Computed values

- amorphous InGaZnO4 of low density (4.75 g/cm³), O atom (neighbours Ga at 1.88 Å (which has 4 O), Ga at 1.95 Å (4 O), Ga at 2.02 Å (4 O); 1.68 Å from the defect) at an O vacancy (charge +2; the missing O was bonded to 1 In and 2 Ga; nearest metals Ga at 1.9 Å, Ga at 2.0 Å, In at 2.4 Å, Ga at 3.3 Å and Ga at 3.5 Å), 1 eV broadening, energy scale calibrated to ZnO's measured peak: LAK with a full core hole on r2SCAN geometries (remark: not checked against measurements; a learned potential made the glass) peak absorption cross section at the oxygen K edge (1st peak out of 2) 1.29 Mb, peak absorption cross section at the oxygen K edge (2nd peak out of 2) 0.56 Mb